DFT results

Al2B2N3P (P-6m2, hexagonal) by PBE+D3(BJ) → harmonic mean of the directional hole effective masses 0.260 mₑ
GeNBr, 2D form by HSE06@PBE → ionization energy 7.19 eV
BaCaFeH6 (F-43m) by PBE (remark: doubtful) → harmonic mean of the directional hole effective masses 6.902 mₑ
TiIrAl2 (I4/mmm, tetragonal) by WC → D(E) averaged from about 0.2 eV below to about 0.2 eV above E_F 0.808 states/eV per atom, ⟨v_F⟩ 2.707 10⁵ m/s, spin polarization near the Fermi level 78.64 %, largest local spin magnetic moment μ_spin 0.973 μ_B
Hf3Nb2Cr3N8 (Pm, monoclinic) by MACE-MPA-0 (machine-learned potential) → Hill-averaged shear modulus G_H 90.16 GPa, Young's modulus (Voigt–Reuss–Hill average) 238.6 GPa, Poisson's ratio (Voigt–Reuss–Hill average) 0.323, polycrystalline longitudinal sound velocity 5.900 km/s, aggregate shear-wave velocity V_S 3.016 km/s, θ_D from the mean sound velocity 461.4 K
Na2H2OS (Pm) by GW (G0W0@PBE) → calculated E_g 5.30 eV
VPtSi (F-43m, cubic) by MACE-MPA-0 (machine-learned potential) → Hill-averaged shear modulus G_H 41.57 GPa, Young's modulus (Voigt–Reuss–Hill average) 116.2 GPa, c11 220.0 GPa, c12 173.3 GPa, c44 61.15 GPa, Poisson's ratio (Voigt–Reuss–Hill average) 0.398
Pd2Ni2GeSi3 (Pm, monoclinic), (001) biaxial strain, ε = +1.5% by PET-OMat-S (machine-learned potential) → strain energy E_s 3.518 meV atom⁻¹, average in-plane stress (tensile positive) 2.714 GPa
AlB2-type zirconium boride, (0001) biaxial strain, ε = -3.6% by PET-MAD-S 1.6 (machine-learned potential) → lowest ω_opt(Γ) (< 0 if imaginary) 445.6 1/cm
Ba2Zn3As2O2 (I4/mmm, tetragonal), (100) biaxial strain, ε = +1.5% by PET-MAD-S 1.6 (machine-learned potential) → V/N 19.6 Å^3/atom
InAl2N2As (P3m1, trigonal) by r2SCAN → D(E) averaged from about 0.2 eV below to about 0.2 eV above E_F 0.098 states/eV per atom
Na3HI2 (P4/mmm) by GW (G0W0@PBE) → calculated E_g^dir 5.799 eV